| Formula | Space group | Case | Functional | Remark | Result |
|---|---|---|---|---|---|
| reaction Rh(acac)(cod)* → Rh(acac)* + cod* on Rh(111) precovered with 11.4 Al per nm² | - | 1.57 nm² cell, acac: acetylacetonate, cod: 1,5-cyclooctadiene | r²SCAN+rVV10//rev-vdW-DF2 | the same calculation in rev-vdW-DF2 missed its lab check on clean surfaces' barriers; the layer has a lower arrangement that the search missed; the barrier may be far too high, as the path may not begin at the reactant's lowest pose; the saddle has no imaginary mode on a rigid slab; the surface itself rearranges; the search may have missed a lower arrangement of the layer; the clean surface's value is doubtful; the slab's lower magnetic state isn't used; it binds differently on the clean surface | transition-state destabilization relative to the clean surface, both energies referenced to the gas (positive = less stable) -1.39 eV |
| bixbyite yttrium(III) oxide | - | chlorine substitutional on oxygen (Cl_{O}), net spin 0 μB at charge +1 and 1 μB at charge 0 | r²SCAN | such energies were too low in their lab check | vertical optical transition energy for electron ionization at q = 0 1.82 eV |
| aqueous conversion of [Ce(C5H8NO2)(H2O)7]²⁺ (tricapped trigonal prismatic, doublet, ligand bound by 1 amine N and 1 carboxyl O) to [Ce(C5H8NO2)(H2O)7]²⁺ (square antiprismatic, doublet, ligand bound by 1 carboxyl O) | - | ligand, in any protonation state: L-prolinate | PBE0-D3(BJ)/SMD//B3LYP-D4 with no outer waters | not checked against measurements | standard free energy change ΔG° at 25 °C 0.7 kJ mol⁻¹ |
| a-La2O3 | - | reaction La-O + HBr → La-Br + H-O of one molecule with one La-O bond, mean over 3 typical bonds | r²SCAN on r²SCAN+rVV10 geometries | the same calculation in r2SCAN+rVV10 missed its lab check on reaction energies; a learned potential made the glass; the search is unsure in glasses with a metal; at some sites the attacked bond doesn't fully break; at some sites it includes a lasting rearrangement of the glass | ΔrE relative to the infinitely separated molecule and glass, negative if exoergic -0.77 eV |
| amorphous GaZnO_x (Ga/Zn = 2/1) | - | O atom (neighbours Ga at 1.82 Å (which has 4 O), Ga at 1.88 Å (4 O), Zn at 1.99 Å (4 O)), defect-free, quenched sample 6, 1 eV broadening, energy scale calibrated to ZnO's measured peak | r²SCAN with a full core hole | not checked against measurements; a learned potential made the glass | O K-edge XANES peak height (absolute cross section, peak 1 of 3) 1.34 Mb; absolute height of the 2nd of 3 peaks in the oxygen K-edge absorption spectrum 0.79 Mb; O K-edge absorption cross section at the 3rd of 3 peaks 0.65 Mb |
| low-cristobalite SiO2(101) carrying 4.9 single (Q³) SiOH groups per 100 Å² | - | reaction Y-O-H* + GaMe3 → Y-O-GaMe2* + CH4 (next cycle's ligand exchange; following O-H* + YCp3 → O-Y(C5H5)2* + CpH and then O-Y(C5H5)2* + H2O → O-Y(C5H5)(OH)* + CpH and then O-Y(C5H5)(OH)* + H2O → O-Y(OH)2* + CpH; the grafted Y is bonded to three O and one OH of the surface), 1.63 nm² cell | transition-state theory on HSE06-D3(BJ)//r²SCAN+rVV10 with a ωB97M-V cluster correction | r2SCAN+rVV10 missed its lab check on barriers; a surface group had already gained or lost an atom, unlike in the equation; the starting fragment isn't quite the equation's | log10 of the reaction rate per free site (s⁻¹) from the gas phase at 1 Torr and 300 °C -0.8; log10 of the reaction rate per free site (s⁻¹) from the gas phase at 1 Torr and 400 °C -0.6; common logarithm of the rate coefficient in s⁻¹ for reaction from the adsorbed state at T = 100 °C -6.8; common logarithm of the rate coefficient in s⁻¹ for reaction from the adsorbed state at T = 200 °C -2.5; common logarithm of the rate coefficient in s⁻¹ for reaction from the adsorbed state at T = 300 °C 0.3; common logarithm of the rate coefficient in s⁻¹ for reaction from the adsorbed state at T = 400 °C 2.2 |
| gas-phase dissociative electron attachment e⁻ + CuCp(OH) → CuCp + OH⁻ | - | - | CCSD(T)//ωB97X-D3(BJ) | not checked against measurements | reaction threshold energy from thermochemistry at 0 K 1.09 eV |
| NiSi | Pnma | Ga-O pair (Ga on Si's site and O off-centre on a vacant Ni site), MnP type structure, 96-site supercell | RPBE on rescaled r²SCAN geometries | not checked against measurements; may include binding to the vacancy beside O; only an order of magnitude, with no vibrational entropy | equilibrium log₁₀[c_pair/(c1 c2)] in dilute solution at 100 °C (c1 and c2 for unpaired atoms, all concentrations per host atom) 3.3; equilibrium log₁₀[c_pair/(c1 c2)] in dilute solution at 400 °C (c1 and c2 for unpaired atoms, all concentrations per host atom) 2.2 |
| amorphous In-Zn oxide (In:Zn = 2:1) | - | O atom (bonded to 3 In; 2.75 Å from the defect) at an O vacancy holding one H (charge -1; as H on metal; the missing O was bonded to 3 In; nearest metals In at 1.7 Å, In at 2.3 Å, In at 2.5 Å, In at 3.0 Å and In at 3.0 Å) | r²SCAN | not checked against measurements; a learned potential made the glass; the structure isn't a minimum in HSE06; it may ionize in a larger cell; metals trap two of the electrons, and in HSE06 such forms are almost never as stable as charge +1; without the cell's charged background, about 0.2 eV higher per unit of positive charge; with the core hole its sign may differ | O 1s binding energy shift without final-state effects, relative to the O average in the defect-free film -0.07 eV; initial-state O 1s core-level binding energy shift relative to the same atom in the defect-free structure -0.20 eV |
| otherwise clean InN(11-20) | - | reaction Cl* + H* → HCl(g) (recombinative desorption) at two bonded surface atoms (In-Cl and N-H), 1.40 nm² cell | RPBE//r²SCAN+rVV10 | not checked against measurements | energy of reaction to the separated products 2.07 eV |
| bare Pt(111) surface | - | ordered monolayer of the phosphonic acid C8H19O3P (R-PO(OH)2 → RPO3H* + ½ H2, R = octyl), 3.75 molecules per nm², 1 per cell | BEEF-vdW on rev-vdW-DF2 geometries | this kind of calculation missed its lab check; such changes were mostly too negative | work function difference (coated minus uncoated) -1.62 eV |
| alpha-aluminium oxide | R-3c | zirconium–magnesium complex (Zr_{Al}–Mg_{Al}), charge -1, spin 1/2, about C1 symmetry, nucleus: O with 3 Al at 1.80 to 1.95 Å and 1 Zr at 2.09 Å, 2.09 Å from the atom with the most spin | r²SCAN on HSE06 geometries | - | ¹⁷O quadrupolar coupling constant CQ 2.29 MHz; integrated spin magnetization in the atom's Voronoi volume 0.067 electrons |
| hydroxyl-covered anatase TiO2(001) with a terminal OH density of 4.7 × 10¹⁴ cm⁻² | - | Ti atom (in C2H7O3Ti; bonded to 3 O, and to 2 O of the surface) of the adsorbed product of the step O-Ti(OMe)3* + H2O → O-Ti(OH)(OMe)2* + MeOH (earlier: Ti(OMe)4 monomer binds at O-H and loses OMe as MeOH), coverage 0.78 per nm² | PBEsol ΔSCF on r²SCAN+rVV10 geometries | its lab check passed, but had no case like this; the real surface's full reconstruction is left out; its calibration, in a metal, may not carry over; the product may have lower forms; less sure for a transition metal in a compound | EB(Ti 2p3/2) (adsorbate-free surface E_vac = 0, calibrated to one experimental line) 462.69 eV |
| gaseous Pd(OH)(dmap)⁻ | - | doublet, anion of: (1-dimethylamino-2-propoxo)(hydroxo)palladium | ωB97X-D3(BJ) | - | net Hirshfeld charge on the Pd atom 0.35 e; hydroxo ligand Hirshfeld charge q(OH) -0.58 e; Hirshfeld charge on the 1-dimethylamino-2-propoxo ligand -0.77 e; Hirshfeld spin population on the Pd atom 0.84; Hirshfeld ρs(OH ligand) 0.03; Hirshfeld spin population on the 1-dimethylamino-2-propoxo ligand 0.13 |
| clean monoclinic ZrO2(-111) surface | - | C atom (bonded to 3 H and N; C-N 1.46 Å) of intact adsorbed Zr(NMe2)4, coverage 0.75 per nm² | r²SCAN+rVV10 | at best metastable, as a reacted form is lower | smallest bond length d(C–H) 1.10 angstrom; C-H bond length (max) 1.11 angstrom; height above the topmost non-hydrogen atom of the adsorbate-free surface 1.3 angstrom |
| cubic elemental silicon (Si) | Fd-3m | interstitial palladium atom at the Frank partial dislocation bounding an extrinsic stacking fault, Burgers vector 1/3⟨111⟩, line along ⟨110⟩, fault plane (111), core structure: 5/7 ring, with every atom fourfold, one defect per 15.4 Å of line | dielectric-dependent r²SCAN hybrid on r²SCAN geometries | the same calculation in r2SCAN missed its lab check | binding energy to the dislocation in charge state 0 (positive = attractive) 1.07 eV |